Calculated properties

Calculations on (cyclopentadienyl)tris(dimethylamido)hafnium adsorbed on a full inhibitor layer of trimethoxy(phenyl)silane (bound by SiPh(OMe)3 + H* → SiC8H11O2* + CH4O; 2.5 per nm²) on amorphous HfO2 with 6.7 OH/nm² (lateral cell area 1.19 nm², under 10 Pa of gas) with transition-state theory on optB88-vdW//r2SCAN+rVV10 (remark: not checked against measurements; one patch of a glass that a learned potential made; with estimated vibrations) yield a log10 of the equilibrium fractional coverage by the intact molecule, ignoring reactions (250 °C) of -5.9.
Calculations on (cyclopentadienyl)tris(dimethylamido)hafnium adsorbed on a full inhibitor layer of benzenethiol (bound by PhSH → C6H5S* + ½ H2; 2.0 per nm²), less one molecule per cell, on bare W(110) (1.48 nm² cell, gas at 10 Pa) with transition-state theory on rev-vdW-DF2//r2SCAN+rVV10 (remark: not checked against measurements; with estimated vibrations) yield a log10 of the equilibrium fractional coverage by the intact molecule, ignoring reactions (250 °C) of -0.2.
With transition-state theory on r2SCAN+rVV10, we obtain for bis(ethylcyclopentadienyl)ruthenium adsorbed on a full inhibitor layer of benzoic acid (bound by PhCOOH + OH* → C7H5O2* + H2O; 3.4 per nm²), less one molecule per cell, on amorphous SiO2 with 4.1 OH/nm² (lateral cell area 1.45 nm², under 10 Pa of gas) (remark: not checked against measurements; one patch of a glass that a learned potential made; the slab has a lower form; with estimated vibrations) a log10 of the equilibrium fractional coverage by the intact molecule, ignoring reactions (250 °C) of -3.2.
With transition-state theory on optB88-vdW//r2SCAN+rVV10, we obtain for H2 adsorbed on TiN(111), with a full layer of O in the places of the next N, and H on one O in three, carrying the product of Ru(chd)(CO)3 → Ru(chd)(CO)2* + CO (0.93 nm² cell, gas at 10 Pa) (remark: not checked against measurements) a log10 of the equilibrium fractional coverage by the intact molecule, ignoring reactions (250 °C) of -7.2.
Calculations on tricarbonyl(trimethylenemethane)ruthenium adsorbed on a full inhibitor layer of imidazole (bound by imidazole → C3H3N2* + ½ H2; 4.4 per nm²) on Ru (0001), bare (lateral cell area 1.57 nm², under 10 Pa of gas) with transition-state theory on rev-vdW-DF2//r2SCAN+rVV10 (remark: not checked against measurements; with estimated vibrations) yield a log10 of the equilibrium fractional coverage by the intact molecule, ignoring reactions (250 °C) of -8.9.